First-principles data

Zr2Zn2GaSn in P-6m2 by HSE → theoretical energy gap 0.0 eV
Hf2NbBi in P4/mmm, No. 123 by HSE → lowest optical phonon frequency at Γ (imaginary shown as negative) 96.11 1/cm